TiMnGaC (10-10) (space group P63mc, hexagonal), film 7.7 angstroms in thickness by DFT-PBEsol => vacuum work function 4.09 eV